{"compound": "Cs2SrI4", "space_group": "I4/mmm", "method": "r²SCAN", "net magnetic moment μ [μ_B/atom]": 0.00}
{"compound": "Tl2Cu2GeTe4", "space_group": "Fmm2", "system": "(010) surface", "method": "r²SCAN", "valence band maximum below the vacuum level [eV]": 3.90}
{"compound": "Zr8N5", "space_group": "P-4m2", "method": "GGA-PBEsol", "average volume per atom [Å³ per atom]": 14.6}
{"compound": "HfSc5O2N4", "space_group": "C2/m, monoclinic", "method": "r²SCAN", "calculated band gap Eg [eV]": 0.00}
{"compound": "TiY4N5", "space_group": "I4, tetragonal", "method": "r²SCANh", "average volume per atom [Å³ per atom]": 13.6}
{"compound": "Mn3Al2Ge", "space_group": "P4/mmm", "method": "r²SCAN", "Wulff-averaged surface energy [J/m2]": 1.227, "ECS flatness": 1.06, "elongation of the Wulff shape": 1, "sphericity Ψ of the equilibrium particle shape": 0.92, "formation energy of a 5 nm nanoparticle [eV per atom]": -0.065}
{"compound": "Sc31IrAg32", "space_group": "Im-3m", "method": "r²SCAN", "modulus of rigidity [GPa]": 28, "Young modulus [GPa]": 77}
{"compound": "BeCd4Se5", "space_group": "I-4, tetragonal", "method": "an optimally tuned hybrid with spin-orbit coupling", "calculated band gap Eg [eV]": 2.40}
{"compound": "AgTh2", "space_group": "I4/mcm, tetragonal", "system": "(312) surface plane", "method": "r²SCAN+rVV10", "electron work function [eV]": 3.46}
{"compound": "Bi4Sr3", "space_group": "Cmcm, orthorhombic", "method": "r²SCAN", "density ρ [g/cm3]": 7.20, "energy relative to competing phases [meV per atom]": 32, "cohesive energy Ec [eV per atom]": 2.93, "electronic DOS g(EF) [per eV per atom]": 0.27}
{"compound": "Co3Zr2Si5", "space_group": "Ibam, orthorhombic", "method": "r²SCAN", "average volume per atom [Å³ per atom]": 13.6}
{"compound": "Pt2Si", "space_group": "I4/mmm, tetragonal", "system": "point defect He_i", "method": "r²SCAN", "He–host binding energy for a single guest atom [eV]": -1.97, "relaxation volume Ω_rel of an interstitial helium atom [Å³]": 3.2, "M_tot(host cell + one He atom) − M_tot(host cell) [μ_B]": 0.00}
{"compound": "Mo3N2", "space_group": "R-3m, rhombohedral", "system": "dilute Pr impurity", "method": "r²SCAN", "solution energy of Pr [eV]": 1.43, "enthalpy of solution of Pr at saturation [eV]": 3.62, "Pr-induced volume change per dopant atom [Å³]": 13.4}
{"compound": "GaCo3C", "space_group": "Pm-3m, cubic", "method": "r²SCAN", "ΔHf [eV per atom]": 0.03}
{"compound": "Ga4La2O9", "space_group": "Pbam, orthorhombic", "method": "r²SCAN", "calculated band gap Eg [eV]": 3.49}
{"compound": "half-Heusler BiPtLu", "space_group": "F-43m, cubic", "method": "r²SCAN", "net magnetic moment μ [μ_B/atom]": 0.00}
{"compound": "wurtzite CdTe", "space_group": "P63mc", "method": "DD-RSH-CAM with spin-orbit coupling", "calculated DD-RSH-CAM Eg(min. direct) − Eg(fundamental) [eV]": 0.00}
{"compound": "In2La5", "space_group": "C2/c, monoclinic", "method": "r²SCAN", "average volume per atom [Å³ per atom]": 33.5}
{"compound": "cotunnite HfO2", "space_group": "Pnma", "system": "Mo on Hf's site", "method": "the study of a defect in HSE06 (with r²SCAN's lattice and size correction)", "donor ionisation energy EC − ED calculated with HSE06 [eV]": 2.74, "acceptor transition level of the defect above the valence band maximum (HSE06) [eV]": 4.10, "distance of the deepest charge transition level from the closer band edge, calculated with HSE06 [eV]": 2.26}
{"compound": "Hf3B4", "space_group": "Immm, orthorhombic", "method": "r²SCAN+rVV10", "elongation of the Wulff shape": 1.01, "ECS flatness": 1.275, "fractional area of the dominant set of symmetry-equivalent faces on the Wulff polyhedron [%]": 43, "Wulff-averaged surface energy [J/m2]": 2.98, "formation energy of a 5 nm nanoparticle [eV per atom]": -0.653, "sphericity Ψ of the equilibrium particle shape": 0.92}
{"compound": "Pd4B", "space_group": "C2/c, monoclinic", "system": "(001) surface plane", "method": "RPA, on RPBE's structures", "RPA adsorption energy of H [eV]": -0.29, "adsorption energy of CO in the random phase approximation [eV]": -1.06, "E_ads(H) − E_ads(CO) (RPA) [eV]": 0.77}
{"compound": "In2LiS3Br", "space_group": "R-3m, rhombohedral", "system": "(01-12) surface plane", "method": "HSE06, as a correction to r²SCAN+rVV10", "ionisation energy calculated with HSE06 [eV]": 6.61, "electron affinity χ calculated with HSE06 [eV]": 3.89}
{"compound": "HfTaVN", "space_group": "P4/nmm", "system": "(110) surface", "method": "r²SCAN", "E_surf [J/m2]": 2.20}
{"compound": "Au2BaSb2", "space_group": "P2_1/m, monoclinic", "system": "neutral point defect V_Au, Au-rich chemical potentials", "method": "r²SCAN", "defect formation energy [eV]": 0.37}